[DFT (PBEsol)] Mn3Si(100) slab [Pmmn], film 8.2 angstroms in thickness (remark: doubtful): calculated energy gap = 0.00 eV [lab value: bulk Mn3Si (Fm-3m): band gap = 0 eV (metallic, no gap)]
[DFT (r2SCAN)] Y5Ru4Ga [P4/mmm]: lattice parameter a = 3.429 angstrom, unit-cell edge length c = 17.20 angstrom
[SevenNet-0 (machine-learned potential)] VNiGa [P-6m2], Si substituting for Ga, 1 in 12: ΔE_sub = -0.77 eV
[DFT (PBEsol)] SrMg4Zn [Pmma], neutral vacancy on the Mg sublattice (next to 8 Mg, 2 Sr and 2 Zn), relative to the pure elements, supercell of 24 atoms: defect formation energy = 0.91 eV
[HISS] CsMnBiCl6 [P312]: maximum local spin moment = 4.667 μB
[vdW-DF-cx] wolframite-type MgMoO4 [P2/c], Ge substituting for O (next to 1 Mg and 2 Mo), 1 in 16: total magnetic moment per cell = 0.000 μB, maximum local spin moment = 0.619 μB
[DFT (PBEsol)] HfZr6N7 [C2/m], neutral Hf-on-Zr antisite (site 3 of 3), 28-atom cell: electronic DOS in a window of about ±0.4 eV centered on the Fermi energy = 0.307 states/eV per atom
[DFT (PBEsol)] Sn2OFBr [Cmme]: E_f = -1.50 eV per atom
[DFT (PBEsol)] CdSe [Pmmn], P replacing Se (site 1 of 2), 1 in every 12 substituted (remark: doubtful): total magnetic moment per cell = 0.405 μB, maximum local spin moment = 0.085 μB
[hybrid DFT (HSE06)] LaSb2O4Cl [P4/mmm]: lattice parameter a = 3.842 angstrom, unit-cell edge length c = 8.969 angstrom, crystal density = 6.043 g/cc, nearest-neighbor distance averaged over all atoms = 2.352 angstrom, Cl–neighbour distance averaged over the 20 closest atoms = 3.505 angstrom
[DFT (r2SCAN)] tetragonal AgTaO3(101) slab, film 8.0 angstroms in thickness: electron affinity (EA) = 3.99 eV
[DFT (r2SCAN)] In2Ga4As3Sb3 [P31m], Si replacing As, 1 in every 9 substituted: lattice parameter a = 7.375 angstrom, unit-cell edge length c = 7.020 angstrom, mean dopant-site bond length (CN = 4) = 2.488 angstrom, relative variation of the volume per atom = -0.450 %